Simulation summary

At the LAK level, Ni2TiLaGe2 in P-3m1 shows a density of states within about 0.2 eV of the Fermi energy of 0.606 states/eV per atom.
According to PET-OMAD-S+D3(BJ) (machine-learned potential), AlInZn3S6 in R3m (at the lattice parameters of Zn3GaAlS6) has a lowest optical phonon frequency at Γ (imaginary shown as negative) of 16.44 cm-1.